{"compound": "Na3H2I", "space_group": "Immm", "system": "(010) surface, 9.4 Å film", "method": "DFT-HSE06", "calculated direct gap Eg,dir [eV]": 4.643}
{"compound": "BiNiTe", "space_group": "P3m1, No. 156", "method": "PBEsol+DMFT", "largest paramagnetic-state d-shell local moment at long times [μ_B]": 0.046, "max. instantaneous d moment [μ_B]": 0.972, "m*/m_band": 1.110}
{"compound": "In6Zr5Mg", "space_group": "P-1, No. 2", "method": "DFT-PBEsol", "mean density of states in a window of roughly ±0.4 eV centred on EF [states/eV per atom]": 0.602}
{"compound": "inverse spinel cobalt orthotitanate", "space_group": "Imma, No. 74", "system": "Ta_Ti center, 1 of 4 replaced", "method": "PBEsol+DMFT", "remark": "not the ground state", "largest paramagnetic-state d-shell local moment at long times [μ_B]": 2.866, "max. instantaneous d moment [μ_B]": 2.892}
{"compound": "Zn4LaMg2", "space_group": "I4/mmm, No. 139", "method": "DFT-r2SCAN", "volume [Å^3/atom]": 19.4}
{"compound": "Ca2Ga2O5", "space_group": "Ima2", "system": "Cd substituting for Ca, 1 in 8", "method": "DFT-r2SCAN", "substitution energy [eV]": 4.36}
{"compound": "Zr4PdAu", "space_group": "P4/mmm", "method": "DFT-PBEsol", "volume [Å^3/atom]": 20.0}
{"compound": "CuNi3", "space_group": "P4/mmm, No. 123", "method": "MEAM (force field)", "volume [Å^3/atom]": 11.1}